Simulation summary

cubic YKRb2F6 | r2SCAN | r2SCAN gap without the coupling: 7.02 eV
rubidium thallium copper chloride (Rb3Tl3CuCl8) (C2/m) | r2SCAN+U+rVV10 | electrons per atom (filled shells, Rb 4p): 6.0 | band centre from the valence band top (filled shells, Rb 4p): -9.37 eV | electrons per atom (filled shells, Tl 6s): 1.9 | band centre from the valence band top (filled shells, Tl 6s): -3.13 eV | electrons per atom (filled shells, Tl 6p): 0.7 | electrons per atom (filled shells, Cu 3d): 9.3
manganese nickel nitride (Mn2NiN) (P63/mmc) | r2SCAN | interband ε2 (0.5 eV): 70 | interband ε2 (0.75 eV): 56 | interband ε2 (1 eV): 37 | interband ε2 (1.25 eV): 28 | interband ε2 (1.5 eV): 24 | interband ε2 (2 eV): 21
intermetallic TbCoGa (Pnma) | r2SCAN | states at the Fermi level per eV per atom of its element (Tb 5d): 0.36 | states at the Fermi level per eV per atom of its element (Co 3d): 0.67 | states at the Fermi level per eV per atom of its element (Ga 4s): 0.016 | states at the Fermi level per eV per atom of its element (Ga 4p): 0.28
cubic potassium manganese chloride | r2SCAN+U | nearest neighbours (Mn–Cl): 2.51 Å | nearest neighbours (K–Cl): 3.55 Å
Ca2Rh5Ga4 (Fmmm) | r2SCAN | interband ε2 (0.5 eV): 106 | interband ε2 (0.75 eV): 52 | interband ε2 (1 eV): 38 | interband ε2 (1.25 eV): 29 | interband ε2 (1.5 eV): 19 | interband ε2 (2 eV): 12
intermetallic BaAu2Ga3 (C2/m) | r2SCAN | mean Bader charge (Ba): 1.29 e | mean Bader charge (Au): -1.07 e | mean Bader charge (Ga): 0.28 e
calcium palladium platinum antimonide (Ca2PdPt3Sb4) (P-4m2), 121Sb Mössbauer resonance | r2SCAN | mean isomer shift against InSb: 0.56 mm/s
iridium zinc germanide (IrZnGe) (P4/nmm) | r2SCAN | electrons per atom (filled shells, Ir 5d): 8.2 | band centre from the Fermi level (filled shells, Ir 5d): -3.48 eV | electrons per atom (filled shells, Zn 3d): 10 | band centre from the Fermi level (filled shells, Zn 3d): -7.57 eV | electrons per atom (filled shells, Ge 4s): 1.6 | band centre from the Fermi level (filled shells, Ge 4s): -9.25 eV
intermetallic Ca4Pd2Ag5 (P2/m) | r2SCAN (remark: metallic, and in good metals electrons carry most of the heat) | bulk over shear modulus: 2.73 | longitudinal sound speed: 3.68 km/s | transverse sound speed: 1.83 km/s | mean sound speed: 2.05 km/s | Debye temperature: 215 K | minimum lattice thermal conductivity: 0.51 W/(m K)
SrCu4As3 (P4/mmm) | r2SCAN | states at the Fermi level: 0.31 per eV per atom
calcium platinum aluminum phosphide (Ca2Pt7AlP3) (I-4m2) | r2SCAN | mean interband ε2 from 800 to 2500 nm: 32